Calculated properties

compound; space group; system; method; principal ¹⁷O hyperfine value (smallest in size) [MHz]; principal ¹⁷O hyperfine value (middle in size) [MHz]; principal ¹⁷O hyperfine value (largest in size) [MHz]; core-polarization part of the isotropic ¹⁷O hyperfine coupling [MHz]
α-aluminum(III) oxide; R-3c; complex of a Hf substitutional on Al and an Al vacancy, charge -3, spin 1/2, about C1 symmetry, nucleus: O with 3 Al at 1.81 to 1.93 Å and 1 Hf at 2.15 Å, 2.15 Å from the atom with the most spin; HSE06 hybrid DFT; -5.09; 6.24; 7.58; 1.34